Compound; Space group; System; Method; Calculated bandgap [eV]
Fr₂BiF₆; -; thin (10-11)-oriented layer, about 8 Å thick (on the ordered crystal's own axes); HSE06; 0.0
NiCu8Ga6; R-3; (10-11) surface, 11.0 Å film; HSE06; 0.0
Sr2UCu2S5; C2/m; (010) surface, 3.9 Å film; HSE06; 2.5
KZnP; -; thin (11-20)-oriented layer, about 10 Å thick (on the ordered crystal's own axes), with Cs for the outermost K; HISS; 2.1